DFT results

formula, space group, functional, result
Cs2NaFeH6, P-3m1, DFT-r2SCAN, mean Bader basin volume (Cs) 42.2 Å³; mean Bader basin volume (Na) 10.3 Å³; mean Bader basin volume (Fe) 11.5 Å³; mean Bader basin volume (H) 12.9 Å³
UH₂Te, "Pmmn, no. 59", DFT-r2SCAN, "sizes of spin moments (with spin-orbit coupling, U) 1.57 μB"
C14H14N4S2, P21/c, r2SCAN+rVV10 shifted to the HSE06 gap, refractive index at long wavelengths 1.85; electronic permittivity 3.42; refractive index at 589 nm 1.91; birefringence at long wavelengths 0.251; birefringence at 589 nm 0.291; Abbe number 16
VCrS₃, "R3̄, no. 148", DFT-r2SCAN, volume 17.0 Å³ per atom
ZnIr₂Ni₈, "C2/m, no. 12", DFT-HSE06, calculated band gap 0.00 eV
FeMgSi₄O₁₀, "P4/ncc, no. 130", DFT-HSE06, calculated least direct gap 4.50 eV
Cr(HSeO₃)(SeO₃)·2H₂O, "Pc, no. 7", r2SCAN+U+rVV10, "electrons per atom (filled shells, O 2p) 4.9; band centre from the valence band top (filled shells, O 2p) -3.94 eV"
RbHC₄O₄Cl₆, "C2/c, no. 15", r2SCAN+rVV10 shifted to the HSE06 gap, refractive index at 589 nm (at 53° from a) 1.63; refractive index at 589 nm (at 35° from c) 1.67; refractive index at 589 nm (along b) 1.76
CmVS3, Pnma, DFT-HSE06, calculated band gap 0.86 eV
PaCo₂Tl₃O₆, "C2/m, no. 12", r2SCAN+U, net moment 0.00 μB per atom
PdAu6Al2, C2/m, DFT-r2SCAN, interband ε2 (3 eV) 9.3; interband ε2 (5 eV) 5.3
ErCuTe₂O₆Br, "P2₁/c, no. 14", r2SCAN shifted to the HSE06 gap, refractive index at long wavelengths 1.98; electronic permittivity 3.94; refractive index at 589 nm 2.04; birefringence at long wavelengths 0.171; birefringence at 589 nm 0.195; Abbe number 26